Calculated properties

Compound & Symmetry & System & Functional & Result \\
\hline
Ta$_4$WC$_5$ & I4/mmm & - & MACE-MPA-0 (machine-learned potential) & wavenumber of the lowest-lying optical phonon at the Brillouin zone centre (negative if imaginary) 54.85 cm-1 \\
Rb$_2$MgCdF$_6$ & Fm-3m & (110) face, 11.9 Å film & HSE12s & CBM depth below vacuum 3.4 eV \\